[HSE12s] Al2Fe5Ga (space group No. 139), neutral Ga vacancy, 32-atom cell: density of states within about 0.4 eV of the Fermi energy = 0.296 states/eV per atom, spin polarisation in the vicinity of the Fermi level = -28.56 %, M_tot per cell = 53.85 μB, maximum local spin moment = 3.160 μB